Simulation summary

SevenNet-0 (machine-learned potential) predicts that trigonal Ba2SrSb2 [P-3m1] has a softest optical mode frequency at q = 0 (negative if unstable) of 45.80 1/cm. LDA gives cubic Mg4Bi3 [I-43d] a density of states within about 0.4 eV of the Fermi energy of 0.498 states/eV per atom. r2SCAN gives Cu_{Pt} in Cr3Si-type Ta3Pt (1 in 8) a density of states within about 0.4 eV of the Fermi energy of 0.908 states/eV per atom. MACE-MPA-0 (machine-learned potential) gives Ni_{Pd} (next to 6 Pd and 8 Sc) in tetragonal Sc4RhPd3 [P4/mmm] (1 in 12) a substitutional energy of 0.84 eV. PBEsol gives a neutral Si vacancy (site 3 of 3) in Ti4Pt4GeSi3 [R3m] (36-atom cell) (remark: doubtful: the moment doesn't fit the electron count, so bands are partly filled on this k-mesh) a total spin magnetic moment of the cell of 0.834 Bohr magnetons and a largest on-site spin moment of 0.083 Bohr magnetons. r²SCAN+D4 predicts that a neutral As vacancy (site 2 of 3) in In3Al2As5 [C2/m] (30-atom cell) has a density of states within about 0.4 eV of the Fermi energy of 0.300 states/eV per atom. PBEsol gives In substituting for Ga in TiRhPdGa [I-4m2] (1 in 8) a density of states within about 0.4 eV of the Fermi energy of 0.581 states/eV per atom. MS2 gives the trigonal BaMg2FeH8(10-10) surface [P-3m1] (11.7 Å film) (remark: doubtful: it includes the strain energy of another functional's geometry) a surface formation energy of 0.48 J m⁻². HSE06+D3(BJ) gives V_{Sn}^0 (site 1 of 5) in orthorhombic Sn7ZnO8 [Amm2] (32-atom cell, from the pure elements) (remark: doubtful: it includes the strain energy of another functional's geometry) a formation energy of 2.61 eV. PBEsol predicts that a (0001) slab of CoNi2 (about 12 Å thick ({111} on the underlying cubic axes), with Fe for the outermost Ni) has a density of states within about 0.2 eV of the Fermi energy of 1.446 states/eV per atom, a degree of spin polarisation around EF of -65.52 % and a largest on-site spin moment of 2.348 Bohr magnetons. PBEsol predicts that a (100) film of Cr5Mn (about 13 Å thick ({100} on the underlying cubic axes), with Mo for the outermost Cr) has a ⟨dNN⟩ of 2.429 angstrom, an out-of-plane distance between the outermost atoms of 11.52 angstrom and a shortest interatomic distance between a substituted site and the remainder of the film of 2.518 angstrom. rVV10 gives rhombohedral Bi2PoSe2 [R3m] a polycrystalline shear modulus in the Voigt-Reuss-Hill approximation of 21.58 GPa, an E_VRH of 54.87 GPa, a C11 of 77.68 GPa, a C12 of 22.99 GPa and a C13 of 28.10 GPa.